Computed values

| Compound | Symmetry | System | Functional | Remark | Result |
|---|---|---|---|---|---|
| Pb5S2Se2Te | R3m | - | optB88-vdW | doubtful: it includes the strain energy of another functional's geometry | ΔE_f -0.6 eV per atom |
| TiAuGa | F-43m | biaxially strained by -3.6% in the (001) plane, cell otherwise fixed | MS2 | - | E_strain 51.26 meV per atom; mean in-plane stress (negative in compression) -12.82 GPa |
| Zr₂SnPtS₈ | P3m1 | - | r²SCAN+rVV10 | - | electron effective mass m* 0.62 mₑ |
| LaLuCN₂O₂ | P3m1 | - | hybrid DFT (HSE06) | - | V/N 15 Å3/atom |